Computed values

| crystal | symmetry | case | measured | functional | remark | result |
|---|---|---|---|---|---|---|
| monoclinic ordered In$_{0.4}$Sc$_{0.6}$N | #12 | keeping the Y$_2$Sc$_3$N$_5$ lattice | - | LC-ωPBE | - | calculated direct gap E$_g$,dir 7.297 eV |
| rhombohedral niobium sulfide (NbS$_2$) | #166 | at a pressure of 0.5 GPa | NbS2 (phase not stated) at ambient pressure: band gap = 0 eV (a metal, no gap) | rVV10 | - | calculated band gap 0.0 eV |
| monoclinic beryllium niobium oxide (Be$_5$NbO$_6$) | #12 | - | - | DFT (r2SCAN) | doubtful: a missing or small moment may come from starting with too little spin, or none | electronic DOS in a window of about ±0.4 eV centered on the Fermi energy 0.303 states/eV per atom |
| monoclinic SiO$_2$ | #14 | (100) in-plane biaxial strain of +0.75% | - | DFT (r2SCAN) | - | first-shell O bond distance (max.) 1.614 Å; perpendicular strain ε$_⊥$ along the (100) normal -1.216 % |
| Ga5P4Sb | Cm | - | - | N12 | doubtful | m$_h$* (harmonic average over directions) 0.296 m₀ |
| LaSeO | I4/mmm | - | - | hybrid DFT (HSE06) | - | calculated direct gap E$_g$,dir 2.160 eV |
| rhombohedral V-Mo compound VMo$_4$ | #166 | - | - | hybrid DFT (HSE06) | - | electronic DOS in a window of about ±0.2 eV centered on the Fermi energy 0.401 states/eV per atom; Voigt–Reuss–Hill shear modulus 126.8 GPa; VRH Young's modulus 330.0 GPa; elastic stiffness constant C$_{11}$ 436.8 GPa; elastic stiffness constant C$_{12}$ 178.2 GPa; elastic stiffness constant C$_{13}$ 211.0 GPa |
| Cd3Hg2Zn3S8 | P3m1 | -2% biaxial strain in the (0001) plane | - | Stillinger-Weber (force field) | without LO-TO splitting | maximum zone-center phonon frequency (no LO-TO splitting) 456 cm^-1 |
| rhombohedral sodium lithium antimonide (NaLi$_2$Sb) | #160 | - | - | hybrid DFT (HSE06) | without LO-TO splitting | maximum zone-center phonon frequency (no LO-TO splitting) 392 cm^-1 |
| orthorhombic La-Hf-Co-Ir compound LaHf$_2$CoIr | #63 | - | - | DFT (PBEsol) | - | electronic DOS in a window of about ±0.2 eV centered on the Fermi energy 0.799 states/eV per atom; Voigt–Reuss–Hill shear modulus 34.53 GPa; VRH Young's modulus 94.99 GPa; Poisson's ratio ν$_H$ in the Hill approximation 0.376; isotropic aggregate V$_P$ 3.785 km s⁻¹; transverse wave speed c$_T$ in a polycrystalline solid 1.690 km s⁻¹ |
| rhombohedral barium scandium oxide (Ba$_3$Sc$_4$O$_9$) | #166 | - | - | DFT (r2SCAN) | without LO-TO splitting | maximum zone-center phonon frequency (no LO-TO splitting) 728 cm^-1 |
| cubic Al-La-Ag-In compound AlLaAgIn | #216 | - | - | DFT (LDA) | - | bulk modulus 75 GPa |